RbThSe2Cl in P21/m
functional: r²SCAN+rVV10
mean Rb Bader volume: 28.4 Å³
mean Th Bader volume: 22.0 Å³
mean Se Bader volume: 40.5 Å³
mean Cl Bader volume: 37.1 Å³

C30H24N4 in P-1
functional: r²SCAN+rVV10
mean C Bader volume: 10.8 Å³
mean H Bader volume: 6.6 Å³
mean N Bader volume: 14.4 Å³

Sc4MgCo in F-43m, No. 216
functional: DFT (r2SCAN)
mean Sc Bader volume: 16.7 Å³
mean Mg Bader volume: 23.8 Å³
mean Co Bader volume: 32.7 Å³

ordered Sr0.5Ca0.5Au2 in P6/mmm, No. 191
functional: DFT (r2SCAN)
mean Sr Bader volume: 19.3 Å³
mean Ca Bader volume: 13.5 Å³
mean Au Bader volume: 27.8 Å³